Relaxed structures from a DFT study of interstitial H near the interface of amorphous SiO2 on β-Ga2O3(010)

They can include metastable forms and reference structures, such as a clean host or a free molecule. Learned potentials proposed many of the starting structures, and made any amorphous part.

A periodic cell (Ga64HO176Si40, charge -1), relaxed in r2SCAN:
281
Lattice="12.2476 0 0 -2.7362 11.2917 0 0 0 24.9266" pbc="T T T"
O 9.999 2.67 0.394
O 8.774 5.053 0.5
O 7.96 10.507 0.523
Ga 6.806 5.172 0.633
Ga 4.049 0.898 0.653
O 6.18 1.377 0.745
O 5.425 4.1 0.782
Ga 9.748 6.667 0.772
O 4.663 7.093 0.819
O 3.882 9.621 0.758
O 8.409 8.017 0.922
O 2.118 0.706 1.008
O 0.944 6.124 0.999
O 0.458 8.843 1.033
Ga 5.482 10.331 0.99
Ga -2.309 11.28 1.045
Ga 2.83 6.386 1.065
O -0.934 4.199 2.245
Ga 2.818 9.533 2.206
O -0.078 1.253 2.338
O 3.75 2.165 2.322
Ga 4.466 3.864 2.252
O -1.565 6.926 2.298
Ga 0.361 7.446 2.254
O -2.248 9.844 2.268
O 1.772 11.014 2.314
Ga 7.076 1.571 2.366
O 7.83 3.256 2.397
O 3.2 5.188 2.437
O 6.93 5.962 2.368
Ga 5.634 7.263 2.44
O 2.422 7.698 2.45
O 6.319 9.002 2.367
O 8.331 0.205 2.469
Ga 1.833 1.823 2.459
Ga 9.72 3.407 2.46
Ga 8.272 9.118 2.569
Ga 0.172 4.351 3.648
Ga -1.079 9.971 3.739
Ga 11.179 0.944 3.825
O 1.487 3.037 3.828
Ga 7.197 4.606 3.819
O 0.09 8.576 3.838
O 3.911 9.676 3.811
O 2.254 0.457 3.891
Ga 4.274 0.731 3.855
O 6.094 1.349 3.895
O 9.885 2.227 3.92
O 5.383 4.023 3.881
O 9.139 4.854 3.905
O 0.849 6.085 3.877
Ga 2.837 6.345 3.948
Ga 9.796 6.579 3.871
Ga 5.739 10.262 3.937
O 7.786 10.481 3.921
O 4.693 6.984 3.958
O 8.52 7.917 3.955
Ga 1.751 1.782 5.324
O -0.734 4.074 5.284
Ga 2.945 9.419 5.346
O -2.071 9.742 5.33
O -0.068 1.132 5.369
Ga 7.09 1.484 5.426
O 3.741 2.025 5.374
O 7.689 3.23 5.41
Ga 9.679 3.488 5.381
Ga 4.371 3.793 5.415
O 3.131 5.149 5.44
O 6.953 5.743 5.406
O -1.473 6.785 5.404
Ga 0.365 7.388 5.37
O 2.345 7.651 5.425
O 6.296 8.887 5.413
Ga 8.322 9.153 5.435
O 1.712 10.783 5.378
O 8.286 0.098 5.461
Ga 5.732 7.098 5.471
O 9.923 2.223 6.846
O 1.528 2.928 6.831
Ga 0.289 4.282 6.778
O 2.267 0.394 6.908
Ga 4.232 0.641 6.902
Ga 11.17 0.897 6.88
O 6.045 1.228 6.927
Ga 7.181 4.516 6.891
O 9.192 4.757 6.877
O 0.877 6.032 6.918
Ga 9.74 6.533 6.905
O 8.534 7.918 6.888
O 0.124 8.523 6.944
O 3.91 9.59 6.922
Ga -1.074 9.903 6.875
Ga 5.764 10.151 6.918
O 7.806 10.434 6.914
O 5.332 3.945 6.993
Ga 2.885 6.297 6.968
O 4.74 6.889 7.001
Ga 1.75 1.724 8.282
Ga 9.721 3.361 8.337
O -0.691 3.972 8.309
O 8.272 0.058 8.435
O -0.04 1.013 8.403
O 7.703 3.106 8.363
O 7.065 5.696 8.423
O -1.509 6.663 8.447
O 6.293 8.844 8.428
Ga 8.307 9.11 8.38
O -2.083 9.652 8.411
Ga 7.018 1.391 8.472
O 3.725 2.013 8.48
O 3.106 5.101 8.483
Ga 5.798 7.029 8.524
Ga 0.335 7.269 8.454
O 2.32 7.608 8.453
Ga 2.911 9.376 8.461
O 1.689 10.755 8.483
Ga 4.404 3.803 8.617
O 10.06 2.107 9.848
O 1.423 2.775 9.827
Ga 0.26 4.19 9.842
O 9.306 4.579 9.786
O 8.49 7.813 9.792
Ga 4.168 0.717 9.95
Ga 7.338 4.372 9.895
Ga 9.696 6.405 9.934
Ga 5.755 10.15 9.876
O 7.787 10.374 9.903
O 2.248 0.19 10.001
Ga 11.243 0.76 9.958
O 5.994 1.213 10.006
O 0.86 5.911 9.959
Ga 2.859 6.317 9.982
O 4.755 6.911 10.016
O 3.892 9.629 9.998
Ga -1.103 9.714 9.967
O 5.483 4.122 10.101
O -0.072 8.246 10.062
Ga 1.743 1.63 11.272
O 7.832 3.114 11.26
Ga 9.708 3.206 11.318
Ga 8.097 8.762 11.332
O 3.59 1.86 11.418
O -0.659 3.812 11.436
O 3.453 5.09 11.369
O 7.222 5.734 11.389
Ga 5.286 5.758 11.361
O 2.356 7.554 11.361
O 9.88 9.58 11.417
O 8.144 0.126 11.501
Ga 6.971 1.558 11.549
O 6.272 9.154 11.522
O 0.036 0.824 11.626
Ga 3.022 9.216 11.606
O 9.841 6.176 11.738
Ga 0.559 7.151 11.678
O 1.574 10.358 11.901
Ga 3.441 3.513 12.157
Si 8.388 6.247 12.493
Si -2.282 10.764 12.524
O 1.637 3.148 12.557
Si 5.53 10.174 12.593
Si 0.29 4.116 12.786
O 0.584 5.666 12.795
O -0.087 8.462 12.785
O 9.797 2.307 12.906
O 8.105 7.776 12.864
O -0.744 11.048 12.928
O 5.908 1.525 12.983
O 4.124 9.563 13.002
O 5.123 6.272 13.125
Si 0.5 9.916 13.056
O 4.606 3.745 13.694
O 8.993 10.424 13.726
O 8.46 5.271 13.772
O 6.396 10.641 13.852
O -0.394 3.447 14.085
Si 5.722 2.524 14.185
Si 10.511 2.557 14.313
Si 4.558 5.381 14.296
O 7.071 3.243 14.618
O 0.983 9.969 14.608
Si 7.752 10.87 14.687
O 3.015 5.554 14.772
O 10.774 1.122 15.041
Si 8.272 4.253 15.001
O 9.588 3.407 15.326
O 5.035 1.778 15.416
O 5.512 5.382 15.568
O 1.306 7.479 15.642
Si 1.221 9.089 15.941
O 7.656 9.943 15.994
Si 2.386 6.332 16.061
O 7.931 5.028 16.367
O 6.938 7.42 16.371
Si 6.598 5.882 16.65
O 2.632 9.546 16.59
O 3.65 7.126 16.717
O 5.171 9.325 16.739
Si 4.585 1.956 16.942
Si 6.73 8.936 16.854
O 3.063 1.434 17.029
O 1.756 5.243 17.102
O 0.113 9.387 17.085
Si 3.803 8.658 17.248
O 4.688 3.514 17.384
O 5.485 1.094 17.971
O 10.487 1.823 18.248
O 6.089 5.561 18.156
O 0.794 1.795 18.271
O 7.924 1.787 18.408
O 7.08 8.964 18.414
Si 2.322 1.34 18.462
O -0.508 5.289 18.477
O 8.936 10.772 18.547
Si 1.099 5.427 18.594
Si 5.274 4.276 18.706
Si -0.023 9.62 18.689
Si 11.757 1.065 18.885
O 9.357 4.077 18.885
O 3.677 8.548 18.863
Si 9.239 2.475 19.033
O 1.536 6.926 18.995
O -0.437 11.134 19.015
Si 6.483 1.636 19.129
O -1.154 8.611 19.203
Si 7.929 9.844 19.439
O 3.087 2.305 19.496
O 6.116 3.172 19.545
Si 10.468 5.096 19.472
O 1.332 9.4 19.547
O 4.101 4.753 19.702
O 9.705 6.493 19.706
Si 2.335 8.14 19.691
O 1.586 4.409 19.77
Si 2.971 3.724 20.279
Si 10.076 7.959 20.253
O 6.434 0.642 20.386
O 8.744 8.842 20.387
O 6.975 10.771 20.355
O 11.671 1.15 20.512
O 9.259 2.078 20.615
O 11.054 4.532 20.856
Si 10.181 0.841 21.149
O 2.656 7.731 21.207
O -1.531 7.875 21.725
Si 5.744 0.335 21.83
O 4.249 0.93 21.806
O 3.205 3.395 21.843
O 3.188 10.053 22.139
Si -0.892 4.306 22.408
Si 2.961 8.522 22.591
O 10.049 0.617 22.693
Si 3.411 1.985 22.739
O -0.337 2.811 22.684
O 6.575 1.139 22.946
O 1.885 1.423 22.859
O 0.18 5.359 22.96
O 9.898 4.33 23.166
O 4.303 7.794 23.189
Si -1.778 8.308 23.252
O 8.934 8.947 23.422
O 1.745 8.322 23.638
Si 0.737 2.153 23.71
O -0.713 9.431 23.688
O 6.533 6.358 24.145
O 4.022 2.201 24.188
O 7.718 3.069 24.166
O -1.676 7.014 24.183
Si 5.405 7.484 24.305
Ga 10.25 0.962 24.438
Si 7.136 1.54 24.364
O 1.456 10.776 24.421
O -0.12 0.965 24.456
Si 9.158 3.759 24.451
Ga 1.118 5.059 24.458
H 2.813 5.579 24.451
O 6.31 8.906 24.451
Si 0.742 9.363 24.473
O 8.41 0.54 24.75
Si 7.938 9.053 24.663
O 1.218 3.27 24.776

A periodic cell (Ga64HO176Si40, charge +1), relaxed in r2SCAN:
281
Lattice="12.2476 0 0 -2.7362 11.2917 0 0 0 24.9266" pbc="T T T"
O 1.189 3.11 0.023
O 10.004 2.761 0.351
O 8.802 5.122 0.394
Ga 0.279 4.558 0.529
O 7.666 10.502 0.494
Ga 6.733 5.095 0.574
Ga 4.1 0.915 0.672
Ga 9.671 6.78 0.701
O 6.119 1.374 0.807
O 5.265 4.154 0.768
O 4.616 7.043 0.78
O 8.355 8.075 0.839
O 3.991 9.636 0.789
O 1.103 6.137 0.852
O 2.187 0.683 0.996
O 0.409 8.791 0.984
Ga 5.579 10.398 0.999
Ga -2.198 11.246 1.033
Ga 2.874 6.461 1.192
O -0.723 4.187 2.088
O -1.518 6.851 2.173
Ga 2.921 9.591 2.23
O -2.252 9.809 2.207
O -0.027 1.23 2.296
O 3.77 2.145 2.341
O 7.839 3.269 2.329
Ga 4.44 3.855 2.296
O 6.948 5.932 2.285
Ga 0.407 7.492 2.265
Ga 7.095 1.575 2.393
Ga 9.747 3.462 2.375
Ga 5.669 7.244 2.402
O 6.328 8.979 2.358
O 1.775 10.981 2.351
O 8.366 0.232 2.501
Ga 1.884 1.778 2.471
O 3.145 5.172 2.474
O 2.423 7.761 2.473
Ga 8.249 9.136 2.543
Ga 0.272 4.345 3.704
O 9.242 4.854 3.736
Ga -1.091 9.964 3.732
Ga 11.225 0.939 3.791
O 10.021 2.315 3.807
O 1.519 3.01 3.818
Ga 7.234 4.594 3.779
O 0.857 6.101 3.806
Ga 9.853 6.605 3.806
O 0.053 8.556 3.823
O 3.955 9.678 3.837
O 2.263 0.431 3.884
Ga 4.304 0.706 3.891
O 6.118 1.347 3.912
O 5.405 4.03 3.874
O 4.723 6.962 3.919
O 8.571 7.92 3.893
O 7.811 10.489 3.883
Ga 2.871 6.356 4
Ga 5.77 10.261 3.957
O -0.049 1.13 5.341
O 7.751 3.23 5.322
O -0.694 4.089 5.253
O 7.019 5.74 5.341
O -2.062 9.738 5.315
Ga 7.124 1.484 5.442
Ga 1.784 1.74 5.353
O 3.76 2.014 5.356
Ga 9.723 3.477 5.352
Ga 4.394 3.776 5.416
O 3.141 5.13 5.437
O -1.453 6.77 5.358
Ga 5.777 7.086 5.44
Ga 0.376 7.391 5.385
O 2.355 7.652 5.396
O 6.336 8.877 5.374
Ga 8.344 9.138 5.425
Ga 2.97 9.42 5.364
O 1.732 10.773 5.4
O 8.337 0.11 5.462
O 9.966 2.224 6.798
O 1.552 2.909 6.826
Ga 0.326 4.268 6.783
O 9.227 4.749 6.806
O 2.289 0.383 6.885
Ga 4.264 0.63 6.946
Ga 11.2 0.883 6.867
O 6.078 1.223 6.928
Ga 7.223 4.516 6.865
O 0.901 6.025 6.875
Ga 9.766 6.526 6.878
O 8.558 7.906 6.859
O 0.14 8.516 6.927
O 3.952 9.578 6.916
Ga -1.056 9.897 6.868
Ga 5.8 10.152 6.927
O 7.833 10.423 6.885
O 5.376 3.938 6.966
Ga 2.921 6.277 6.983
O 4.779 6.87 6.96
Ga 1.788 1.7 8.3
O 7.741 3.101 8.312
Ga 9.748 3.341 8.32
O -0.672 3.968 8.288
O 8.308 0.063 8.426
O -0.013 1.005 8.382
O 7.109 5.699 8.38
O -1.484 6.654 8.414
O 2.352 7.591 8.419
O 6.322 8.837 8.399
Ga 8.33 9.097 8.372
O -2.062 9.641 8.392
Ga 7.046 1.389 8.484
O 3.763 1.985 8.463
O 3.143 5.076 8.464
Ga 5.829 7.021 8.502
Ga 0.361 7.255 8.45
Ga 2.949 9.358 8.458
O 1.718 10.728 8.493
Ga 4.443 3.774 8.607
O 9.331 4.577 9.745
O 10.092 2.104 9.821
O 1.446 2.775 9.812
Ga 0.279 4.184 9.83
O 8.516 7.805 9.776
Ga 11.272 0.753 9.942
Ga 7.376 4.375 9.876
O 0.894 5.903 9.919
Ga 9.725 6.399 9.915
Ga 5.796 10.156 9.875
O 7.814 10.369 9.873
O 2.263 0.194 9.967
Ga 4.205 0.653 10.012
O 6.02 1.202 10.008
Ga 2.893 6.293 9.976
O 4.786 6.895 9.989
O -0.055 8.238 10.038
O 3.941 9.617 9.978
Ga -1.083 9.71 9.953
O 5.529 4.119 10.066
O 7.87 3.1 11.223
Ga 1.762 1.639 11.268
Ga 9.74 3.192 11.307
O 3.495 5.075 11.345
O 2.383 7.558 11.325
Ga 8.129 8.747 11.328
O 3.607 1.863 11.407
O -0.639 3.815 11.418
O 7.256 5.723 11.374
Ga 5.322 5.755 11.353
O 9.906 9.58 11.395
O 8.178 0.123 11.49
O 6.308 9.152 11.511
O 0.057 0.824 11.601
Ga 7.002 1.555 11.554
Ga 3.065 9.212 11.581
O 9.871 6.162 11.714
Ga 0.587 7.163 11.662
O 1.609 10.394 11.803
Ga 3.463 3.511 12.166
O 1.655 3.158 12.54
Si 8.425 6.234 12.484
Si -2.252 10.768 12.5
Si 5.564 10.172 12.587
O -0.037 8.504 12.739
Si 0.308 4.127 12.771
O 0.606 5.677 12.764
O 9.827 2.296 12.892
O 8.141 7.763 12.853
O -0.708 11.075 12.876
O 5.919 1.523 12.972
O 4.149 9.569 12.983
Si 0.549 9.959 12.997
O 5.146 6.272 13.112
O 4.628 3.747 13.687
O 9.033 10.421 13.705
O 8.503 5.268 13.768
O 6.434 10.637 13.841
O -0.376 3.461 14.068
Si 5.749 2.527 14.175
Si 10.541 2.551 14.301
Si 4.583 5.386 14.29
O 1.071 10.009 14.533
O 7.105 3.244 14.579
Si 7.795 10.867 14.671
O 3.035 5.556 14.756
O 10.819 1.118 15.026
Si 8.305 4.242 14.992
O 9.615 3.39 15.318
O 5.073 1.796 15.422
O 5.538 5.383 15.56
O 1.338 7.51 15.593
Si 1.278 9.125 15.874
Si 2.394 6.347 16.032
O 7.71 9.93 15.97
O 7.002 7.402 16.345
O 7.954 4.992 16.37
O 2.685 9.563 16.54
Si 6.635 5.873 16.638
O 3.661 7.124 16.702
O 5.223 9.302 16.695
Si 6.782 8.917 16.816
Si 4.628 1.984 16.946
O 3.104 1.465 17.034
O 0.156 9.455 17.002
O 1.735 5.266 17.072
Si 3.844 8.663 17.203
O 4.72 3.539 17.398
O 5.547 1.129 17.97
O 6.126 5.583 18.154
O 0.83 1.856 18.309
O 10.536 1.958 18.328
O 7.131 8.957 18.38
Si 2.354 1.373 18.458
O 7.98 1.858 18.485
O 8.914 10.854 18.497
O -0.484 5.306 18.57
Si 1.132 5.448 18.583
Si 0.011 9.664 18.603
Si 5.308 4.307 18.714
O 3.714 8.575 18.824
Si 11.786 1.126 18.905
O 1.558 6.956 18.951
O -0.437 11.156 18.982
Si 6.514 1.675 19.149
Si 9.277 2.544 19.14
O 9.401 4.153 19.134
O -1.114 8.632 19.107
Si 7.943 9.887 19.382
O 3.133 2.316 19.506
O 1.363 9.446 19.466
O 6.132 3.202 19.574
Si 10.549 5.171 19.622
Si 2.356 8.182 19.62
O 4.14 4.783 19.719
O 1.634 4.436 19.761
O 9.794 6.561 19.883
Si 10.149 8.085 20.235
Si 3.013 3.742 20.272
O 6.965 10.778 20.316
O 6.45 0.669 20.402
O 8.804 8.941 20.356
O 11.699 1.127 20.546
O 9.311 2.087 20.709
O -1.012 4.721 21.051
O 2.627 7.78 21.15
Si 10.2 0.798 21.156
O -1.425 8.16 21.711
Si 5.75 0.346 21.83
O 4.24 0.907 21.819
O 3.213 3.394 21.844
O 3.221 10.071 22.172
Si 11.152 4.159 22.524
Si 2.89 8.537 22.547
O 10.072 0.528 22.701
Si 3.431 1.996 22.734
O -0.329 2.791 22.801
O 1.901 1.425 22.901
O 6.55 1.189 22.957
O 9.592 4.051 22.959
O 4.141 7.696 23.206
Si -1.806 8.552 23.209
O 8.892 9.095 23.395
O 1.605 8.373 23.525
O -0.434 5.141 23.719
Si 0.751 2.063 23.786
H -0.852 6.09 23.779
O -0.787 9.635 23.803
O 6.447 6.264 24.084
O -1.724 7.168 24.081
O 4.046 2.198 24.184
Si 5.337 7.41 24.222
O 7.533 3.154 24.324
O 6.244 8.806 24.278
Ga 10.208 0.952 24.423
Si 7.029 1.575 24.402
Si 9.023 3.758 24.42
O -0.145 0.848 24.468
Si 0.728 9.412 24.474
O 1.542 10.765 24.481
Si 7.816 9.083 24.576
O 8.361 0.671 24.779

A periodic cell (Ga64HO176Si40, charge -1), relaxed in r2SCAN:
281
Lattice="12.2476 0 0 -2.7362 11.2917 0 0 0 24.9266" pbc="T T T"
O 1.102 3.254 0.164
O 9.977 2.704 0.442
O 8.728 5.052 0.359
Ga 10.366 6.181 0.463
O 7.805 10.533 0.537
Ga 4.117 0.952 0.647
Ga -0.034 4.656 0.566
Ga 6.833 5.255 0.572
O 6.174 1.365 0.746
O 5.466 4.153 0.782
O 4.599 7.049 0.81
O 3.919 9.603 0.789
O 1.11 6.13 0.926
O 8.411 8.053 0.856
O 2.19 0.737 0.994
O 0.555 8.851 1.013
Ga 5.537 10.316 0.991
Ga -2.204 11.262 1.029
Ga 2.862 6.43 1.221
O -1.448 6.916 2.174
Ga 2.863 9.559 2.233
O -2.193 9.842 2.238
O -0.001 1.232 2.337
O 3.804 2.181 2.321
Ga 4.539 3.872 2.257
O -0.729 4.066 2.326
Ga 0.422 7.494 2.251
O 1.798 11.017 2.33
Ga 7.102 1.555 2.357
O 7.867 3.234 2.402
Ga 9.767 3.379 2.436
O 6.941 5.962 2.35
Ga 5.651 7.252 2.437
O 6.322 8.976 2.381
O 8.363 0.202 2.471
Ga 1.889 1.842 2.453
O 3.238 5.168 2.5
O 2.439 7.728 2.545
Ga 8.331 9.031 2.473
Ga 9.887 6.583 3.74
Ga -1.044 9.974 3.723
Ga 11.242 0.896 3.809
Ga 0.303 4.321 3.806
Ga 7.26 4.601 3.775
O 9.244 4.836 3.8
O 0.124 8.576 3.839
O 3.958 9.679 3.831
O 2.305 0.451 3.892
Ga 4.317 0.719 3.874
O 6.133 1.342 3.899
O 9.985 2.228 3.896
O 1.589 3.01 3.88
O 5.44 4.02 3.892
O 0.911 6.068 3.909
O 8.601 7.895 3.907
Ga 5.799 10.242 3.921
O 7.842 10.44 3.879
Ga 2.89 6.338 4.02
O 4.729 6.972 3.972
O -0.682 4.053 5.346
O -1.431 6.757 5.333
O -2.025 9.739 5.316
O 8.35 0.087 5.449
O -0.022 1.116 5.366
Ga 7.146 1.469 5.417
Ga 1.809 1.737 5.354
O 3.799 2.005 5.396
O 7.759 3.217 5.385
Ga 9.731 3.459 5.375
Ga 4.424 3.774 5.418
O 7.031 5.729 5.377
Ga 0.395 7.384 5.369
O 6.355 8.868 5.402
Ga 8.374 9.133 5.385
Ga 2.994 9.411 5.359
O 1.754 10.766 5.396
O 3.171 5.121 5.475
Ga 5.801 7.08 5.465
O 2.385 7.643 5.459
O 9.973 2.208 6.847
Ga 0.351 4.261 6.84
Ga 9.791 6.521 6.844
O 2.313 0.379 6.915
Ga 4.286 0.632 6.917
Ga 11.22 0.88 6.879
O 6.103 1.216 6.923
O 1.577 2.9 6.857
Ga 7.238 4.504 6.871
O 9.245 4.741 6.851
O 0.919 6.017 6.933
O 8.591 7.912 6.854
O 0.152 8.506 6.935
O 3.968 9.579 6.927
Ga -1.037 9.893 6.866
Ga 5.822 10.143 6.906
O 7.856 10.419 6.899
O 5.388 3.935 6.992
Ga 2.932 6.292 6.988
O 4.796 6.872 6.989
Ga 1.799 1.697 8.313
Ga 9.763 3.347 8.336
O -0.649 3.957 8.345
O 8.324 0.053 8.426
O -0.001 1.007 8.411
O 7.752 3.099 8.352
O 7.119 5.692 8.403
O -1.475 6.65 8.407
Ga 0.366 7.258 8.445
O 6.344 8.833 8.418
Ga 8.353 9.096 8.352
O -2.042 9.65 8.404
Ga 7.067 1.382 8.473
O 3.776 1.998 8.494
O 3.148 5.089 8.49
Ga 5.846 7.02 8.515
O 2.36 7.603 8.457
Ga 2.96 9.368 8.46
O 1.737 10.746 8.496
Ga 4.449 3.791 8.615
O 1.468 2.765 9.849
O 9.349 4.577 9.772
O 8.54 7.813 9.776
O 10.094 2.104 9.857
Ga 0.308 4.18 9.87
Ga 7.382 4.374 9.878
Ga 9.74 6.401 9.906
Ga 5.806 10.146 9.865
O 7.828 10.367 9.894
O 2.283 0.192 10.001
Ga 4.217 0.699 9.98
Ga 11.276 0.756 9.961
O 6.041 1.211 10.011
O 0.898 5.907 9.966
Ga 2.9 6.314 9.984
O 4.794 6.907 10.001
O -0.056 8.233 10.046
O 3.945 9.625 9.992
Ga -1.075 9.712 9.967
O 5.529 4.124 10.091
Ga 1.784 1.623 11.299
O 7.873 3.127 11.253
Ga 9.746 3.217 11.32
Ga 5.326 5.755 11.347
Ga 8.133 8.758 11.316
O 3.632 1.863 11.441
O 3.493 5.084 11.364
O 7.259 5.743 11.365
O 2.392 7.56 11.356
O 9.906 9.588 11.422
O 8.194 0.133 11.491
Ga 7.024 1.568 11.547
O -0.62 3.812 11.454
O 6.309 9.153 11.517
O 0.059 0.831 11.634
Ga 3.068 9.218 11.593
O 9.877 6.169 11.716
Ga 0.593 7.148 11.663
O 1.612 10.377 11.849
Ga 3.477 3.52 12.181
Si 8.425 6.243 12.473
Si -2.26 10.772 12.531
O 1.673 3.153 12.58
Si 5.572 10.182 12.582
O -0.059 8.483 12.738
Si 0.326 4.125 12.803
O 0.621 5.675 12.799
O 9.815 2.338 12.92
O 8.15 7.772 12.851
O -0.711 11.069 12.895
O 5.979 1.56 12.994
O 4.158 9.585 12.991
Si 0.532 9.935 13.006
O 5.153 6.306 13.098
O 4.67 3.788 13.701
O 8.471 5.253 13.744
O 9.044 10.441 13.76
O 6.445 10.65 13.834
O -0.369 3.47 14.103
Si 5.754 2.545 14.2
Si 10.531 2.585 14.326
Si 4.611 5.432 14.292
O 1.016 9.975 14.553
O 7.073 3.267 14.714
O 3.055 5.554 14.75
Si 7.78 10.893 14.697
O 10.795 1.147 15.044
Si 8.293 4.285 15.017
O 9.608 3.436 15.341
O 5 1.776 15.38
O 5.573 5.541 15.557
O 1.296 7.461 15.568
Si 1.199 9.069 15.877
Si 2.362 6.31 16.02
O 7.64 9.994 16.02
O 7.981 5.116 16.355
O 7.042 7.502 16.606
O 5.107 9.268 16.592
O 2.585 9.53 16.563
Si 6.65 5.953 16.689
O 3.595 7.097 16.728
Si 4.533 1.973 16.899
Si 6.671 9.038 16.897
O 2.998 1.488 16.982
O 1.704 5.209 17.031
O 0.057 9.365 16.985
Si 3.76 8.643 17.204
O 4.681 3.535 17.323
O 5.405 1.093 17.938
O 10.431 1.822 18.221
O 6.104 5.548 18.16
O 0.743 1.803 18.278
O 7.845 1.815 18.298
Si 2.275 1.341 18.422
O -0.536 5.26 18.451
Si 1.075 5.397 18.537
O 6.782 9.327 18.463
Si -0.099 9.59 18.589
Si 5.252 4.274 18.668
O 8.898 10.804 18.705
O 9.299 4.103 18.838
O 3.634 8.573 18.823
Si 11.699 1.119 18.929
O 1.522 6.898 18.911
O -0.477 11.114 18.917
Si 9.157 2.489 18.957
O -1.268 8.584 19.044
Si 6.428 1.632 19.076
O 3.055 2.283 19.47
O 6.067 3.16 19.517
Si 10.487 5.004 19.486
O 1.237 9.35 19.472
Si 7.837 9.878 19.529
O 4.067 4.748 19.648
Si 2.283 8.126 19.624
O 1.566 4.393 19.72
O 9.906 6.408 20.018
Si 2.95 3.712 20.242
Si 10.059 7.998 20.22
O 8.576 8.614 20.179
O 6.384 0.64 20.335
O 11.593 1.308 20.543
O 9.102 2.03 20.514
O 11.052 4.161 20.735
O 7.065 10.741 20.654
O 2.592 7.708 21.142
Si 10.123 0.962 21.201
O -1.544 8.415 21.639
Si 5.699 0.328 21.784
O 4.215 0.955 21.802
O 3.2 3.405 21.805
O 3.113 10.036 22.043
Si -0.958 4.249 22.316
Si 2.827 8.526 22.523
O -0.081 5.553 22.679
O 9.987 1.068 22.752
Si 3.44 2.044 22.756
O -0.163 2.96 22.816
O 6.558 1.061 22.924
O 1.931 1.507 23.034
O 9.825 4.196 23.047
H -0.58 6.313 23.037
O 4.118 7.794 23.23
Si -1.903 8.611 23.201
O 8.801 9.177 23.367
O 1.528 8.409 23.474
Si 0.775 2.208 23.888
O 10.436 7.174 23.884
O -0.86 9.64 23.884
O 7.686 3.005 24.123
O 6.409 6.371 24.066
O 4.118 2.27 24.175
Si 7.109 1.492 24.336
Si 5.302 7.502 24.268
Si 9.103 3.716 24.391
O 6.226 8.899 24.416
O 1.488 10.821 24.413
O -0.123 0.942 24.485
Ga 10.237 0.945 24.514
Si 0.696 9.45 24.464
O 8.383 0.523 24.746
Si 7.864 9.064 24.668
